Computed values

- Au5In2 (#66): PBEsol formation energy per atom -0.1 eV atom⁻¹
- ordered HgSe0.75S0.25 (#9): PET-MAD-S 1.6+D3(BJ) (machine-learned potential) volume 27 Å³ per atom
- Ir3CuAl4 (#10): PBEsol density of states within about 0.2 eV of the Fermi energy 0.345 states/eV per atom
- NiPdSi (#129): TPSS (remark: doubtful: it includes the strain energy of another functional's geometry) formation energy per atom -0.7 eV atom⁻¹
- Ca6CTeCl6 (#123): PET-OMat-S (machine-learned potential) isotropic shear modulus μ (Hill approximation) 21.77 GPa, Young's modulus (Voigt–Reuss–Hill average) 53.49 GPa, elastic stiffness coefficient c11 77.48 GPa, elastic stiffness coefficient c12 10.94 GPa, elastic stiffness coefficient c13 10.68 GPa, elastic stiffness coefficient c33 76.37 GPa
- Fe5Pt4Ni (#123), -0.75% strain applied along the [001] axis: BEEF-vdW density of states within about 0.2 eV of the Fermi energy 0.685 states/eV per atom, spin polarization near the Fermi level -47.20 %, largest on-site spin moment 2.858 μB
- Ru2Ir9Co (#123), under an applied pressure of 3 GPa: PBEsol total magnetic moment per atom 0.0 μ_B/atom
- ordered SnTe0.25S1.75 (#156), -1.5% (0001) biaxial strain: rVV10 volume 25 Å³ per atom
- SrNdPd2As2 (#44): PBEsol formation energy per atom -1.1 eV atom⁻¹
- BaSrAg2PSb (#44): SevenNet-0 (machine-learned potential) (remark: without LO-TO splitting) highest optical phonon frequency at Γ 188 cm^-1
- Al4NAs3 (#38), under an applied pressure of 8 GPa: r2SCAN volume 18 Å³ per atom
- CaAgPb2 (P4/nmm): PET-MAD-S 1.6 (machine-learned potential) volume 27 Å³ per atom